PBE+D3(BJ) run on HfZr3Se8 [Pmm2] finished: formation enthalpy = -1.20 eV per atom
GGA-PBE run on Pd2Ir2GeSi3 [Pm] finished: formation enthalpy = -0.54 eV per atom
rev-vdW-DF2 run on Ga2BiI [P3m1] (remark: doubtful: it includes the strain energy of another functional's geometry) finished: formation enthalpy = -0.14 eV per atom
GGA-PBEsol run on MoVTe2 [P-3m1] (remark: doubtful: it includes the strain energy of another functional's geometry) finished: formation enthalpy = -0.01 eV per atom
GGA-PBE run on Ag5NCl2 [R-3m] finished: formation enthalpy = 0.20 eV per atom
GGA-PBEsol run on PbSi3C3Sn [P3m1] finished: formation enthalpy = 0.42 eV per atom
GGA-PBEsol run on Ba3O2Te [I4/mmm] finished: formation enthalpy = -1.91 eV per atom
GGA-PBE run on AlNaCs2H6 [Fm-3m] finished: formation enthalpy = -0.23 eV per atom